DFT results

NaIO3 (#62) was studied in r2SCAN, where its bulk modulus B0 equals 34 GPa.
Within r²SCAN+U+rVV10, MnNaCl4 (#15) is found to have a sodium electric field gradient (Vzz) of -0.58 ×10²¹ V/m², a quadrupole asymmetry parameter for sodium of 0.50, a Na quadrupolar coupling constant CQ (absolute value) of 1.45 MHz, a Na NQR frequency ν_NQR (highest line) of 0.754 MHz, a manganese electric field gradient (Vzz) of 1.32 ×10²¹ V/m² and a quadrupole asymmetry parameter for manganese of 0.84.
Within r2SCAN, CeHS (#194) is found to have a hydrogen electric field gradient (Vzz) of -0.42 ×10²¹ V/m², a quadrupole asymmetry parameter for hydrogen of 0.00, a H quadrupolar coupling constant CQ (absolute value) of 0.029 MHz, a H NQR frequency ν_NQR (highest line) of 0.022 MHz, a sulfur electric field gradient (Vzz) of 0.81 ×10²¹ V/m² and a quadrupole asymmetry parameter for sulfur of 0.28.
Within r²SCAN+rVV10, ordered Ga0.5Al0.5Br2 (#52) is found to have a gallium electric field gradient (Vzz) of 0.84 ×10²¹ V/m², a quadrupole asymmetry parameter for gallium of 0.15, a Ga quadrupolar coupling constant CQ (absolute value) of 3.47 MHz, a Ga NQR frequency ν_NQR (highest line) of 1.74 MHz, an aluminum electric field gradient (Vzz) of -0.54 ×10²¹ V/m² and a quadrupole asymmetry parameter for aluminum of 0.26.
PdCu2O4 (#12) was studied in r²SCAN+U, where its average volume per atom equals 10.8 Å3/atom.
Within r2SCAN, Y2Ru2Ge (C2/c) is found to have a ΔEf of -0.57 eV atom⁻¹.
C12H8Cl2FeN4 (#14) was studied in r²SCAN+rVV10, where its average volume per atom equals 11.4 Å3/atom.
Within r2SCAN, Ga6Ru5Mn (#71) is found to have a ΔEf of -0.38 eV atom⁻¹.
SnBa5S6 (#12) was studied in HSE06, where its computed smallest direct gap equals 2.79 eV, its computed band gap including spin-orbit coupling equals 2.56 eV and its computed minimum direct band gap with spin-orbit coupling equals 2.79 eV.
TiPd2Sb (#123) was studied in r2SCAN, where its ΔEf equals -0.52 eV atom⁻¹.
CuMn2(AsO4)2 (P-1) was studied in r²SCAN+U, where its bulk/shear modulus ratio equals 2.41, its P-wave velocity VP equals 4.92 km s⁻¹, its sound velocity vT (shear mode) equals 2.54 km s⁻¹, its average elastic wave velocity vm equals 2.85 km s⁻¹, its Debye temperature TD equals 363 K and its minimum lattice thermal conductivity equals 1.0 W/m-K.
C14H8I2N4 (#14) was studied in r²SCAN+rVV10 shifted to the HSE06 gap, where its refractive index extrapolated to infinite wavelength equals 1.85, its high-frequency dielectric constant ε∞ equals 3.44, its refractive index at a wavelength of 589 nm equals 1.92, its birefringence Δn at long wavelengths equals 0.408, its optical birefringence at 589 nm equals 0.464 and its Abbe number Vd equals 17.
Zn8AuIr2 (#65) was studied in r2SCAN, where its ⟨V_Bader⟩(Ir) equals 20.2 Å^3, its ⟨V_Bader⟩(Au) equals 22.0 Å^3 and its ⟨V_Bader⟩(Zn) equals 13.0 Å^3.
Pa6BCl15 (Im-3m) was studied in r²SCAN+rVV10, where its ΔEf equals -1.96 eV atom⁻¹.
Within r2SCAN, Ga6CoCa2 (#164) is found to have an electron occupation of the 3d subshell per cobalt atom of 7.9, a Co 3d-band center vs. EF (occupied states) of -1.68 eV, an electron occupation of the 4s subshell per gallium atom of 1.2, a Ga 4s-band center vs. EF (occupied states) of -6.17 eV, an electron occupation of the 4p subshell per gallium atom of 2.3 and a Ga 4p-band center vs. EF (occupied states) of -3.23 eV.
Within r2SCAN, Fe3CoPt6 (P21/m) is found to have a Fe 3d PDOS at EF (states/eV/Fe atom) of 0.70, a Co 3d PDOS at EF (states/eV/Co atom) of 0.54 and a Pt 5d PDOS at EF (states/eV/Pt atom) of 0.26.
Within r2SCAN, Ti2Nb3Sn2 (C2/m) is found to have a small-sphere absorption in water over the 400–700 nm range of 12 μm²/μm³ and a small-sphere absorption in water over the 700–1350 nm range of 4.2 μm²/μm³.
Within r2SCAN, Zn2Pd4La3 (#12) is found to have a La 5d PDOS at EF (states/eV/La atom) of 0.94, a La 4f PDOS at EF (states/eV/La atom) of 0.089, a Pd 4d PDOS at EF (states/eV/Pd atom) of 0.14 and a Zn 3d PDOS at EF (states/eV/Zn atom) of 0.009.
C8H9BrN2O (#4) was studied in r²SCAN+rVV10, where its electron occupation of the 2p subshell per carbon atom equals 2.7, its mean energy of the filled carbon 2p states measured from the valence band edge equals -4.58 eV, its electron occupation of the 1s subshell per hydrogen atom equals 0.6, its mean energy of the filled hydrogen 1s states measured from the valence band edge equals -5.75 eV, its electron occupation of the 2p subshell per oxygen atom equals 4.7 and its mean energy of the filled oxygen 2p states measured from the valence band edge equals -3.04 eV.
Y6Ru5Rh (Immm) was studied in r2SCAN, where its ⟨V_Bader⟩(Y) equals 14.3 Å^3, its ⟨V_Bader⟩(Ru) equals 24.8 Å^3 and its ⟨V_Bader⟩(Rh) equals 24.8 Å^3.
Within HSE06, C8H20AuClN4O2 (#15) is found to have a computed smallest direct gap of 4.89 eV, a computed band gap including spin-orbit coupling of 4.76 eV and a computed minimum direct band gap with spin-orbit coupling of 4.81 eV.
CsSb2Se4 (#2) was studied in r²SCAN+rVV10, where its ⟨V_Bader⟩(Cs) equals 36.3 Å^3, its ⟨V_Bader⟩(Sb) equals 25.0 Å^3 and its ⟨V_Bader⟩(Se) equals 32.8 Å^3.
Within r2SCAN, RuRhO4 (#14) is found to have a distance between the nearest ruthenium and oxygen atoms of 1.93 Å and a distance between the nearest rhodium and oxygen atoms of 1.96 Å.
Within r2SCAN, K3Sc3SnS8 (R-3m) is found to have a distance between the nearest tin and sulfur atoms of 2.59 Å, a distance between the nearest scandium and sulfur atoms of 2.60 Å and a distance between the nearest potassium and sulfur atoms of 3.16 Å.